Calculations on Li1 Mn1 O4 V1 (space group Cmcm, No. 63) with r2SCAN+U yield an avg. Bader vol. (Li) of 3.2 Å³, an avg. Bader vol. (Mn) of 9.6 Å³, an avg. Bader vol. (V) of 7.5 Å³ and an avg. Bader vol. (O) of 14.7 Å³.
Calculations on As1 Ba6 Bi2 P1 (space group P2_1/c, No. 14) with r2SCAN+rVV10 yield a 4s-projected electron count per As site in the occupied bands of 1.8, an occupied As 4s band center relative to the valence band maximum of -8.65 eV, a 4p-projected electron count per As site in the occupied bands of 5.0, an occupied As 4p band center relative to the valence band maximum of -0.70 eV, a 3p-projected electron count per P site in the occupied bands of 5.0 and an occupied P 3p band center relative to the valence band maximum of -0.79 eV.